HSE06 on r2SCAN+rVV10 geometries predicts that tetragonal (P42/nmc) ZrO2 doped with 6.25 at.% Ge (cation basis) (polar-phase (111) in-plane lattice, ε∥ = -1%, this phase in its lowest-energy epitaxial orientation, single quasirandom Zr30Ge2O64 supercell) (remark: not checked against measurements) has a highest filled level relative to the polar Pca21 film's (aligned at the anions) of -0.10 eV and a lowest empty level relative to the polar Pca21 film's (aligned at the anions) of 0.29 eV.
HSE06 on r2SCAN+rVV10 geometries predicts that the P21/c phase of Hf0.5Zr0.5O2 (polar-phase (111) in-plane lattice, ε∥ = +2%, this phase in its lowest-energy epitaxial orientation, single quasirandom Hf16Zr16O64 supercell) (remark: not checked against measurements) has a highest filled level relative to the polar Pca21 film's (aligned at the anions) of -0.19 eV and a lowest empty level relative to the polar Pca21 film's (aligned at the anions) of -0.18 eV.